formula	symmetry	system	theory	result
Ti4RuCu3	P4mm	-	hybrid DFT (HSE06)	density of states N(E) averaged over approximately E$_F$ ± 0.2 eV 0.480 states/eV per atom
monoclinic CdGeAsSb	Cc, #9	-1% (100) biaxial strain	DFT (r2SCAN)	lowest optical phonon frequency at Γ (imaginary shown as negative) 39.27 cm-1
monoclinic Cu$_2$Al	P2$_1$/m, #11	-	hybrid DFT (HSE06)	calculated energy gap 0.00 eV
trigonal Sn$_2$S$_2$SeTe	P3m1, #156	-	rVV10	compression modulus 34 GPa